formula & space group & functional & result & lab value \\
\hline
La$_6$CuSe$_5$ & C2/m, no. 12 & r2SCAN & cell length a 7.492 angstrom; lattice parameter b 12.96 angstrom; cell length c 7.483 angstrom & - \\
Fe$_2$Si & P4/mmm, no. 123 & PBEsol & cell length a 2.768 angstrom; cell length c 8.175 angstrom; volumetric mass density 7.411 g/cc; avg. NN distance r$_{NN}$ 2.368 angstrom; minimum interatomic distance 2.352 angstrom & Fe2Si (phase not stated): density 7 g/cm³ \\